Calculated properties

r2SCAN gives wurtzite Si$_{0.5}$Ge$_{0.5}$ (under 1 GPa) a calculated lowest direct band-gap energy E$_{dir}$ of 0.821 eV.
PET-OMAD-S (machine-learned potential) gives TiNbC (R3m) a softest optical mode frequency at q = 0 (negative if unstable) of 232.1 cm^-1.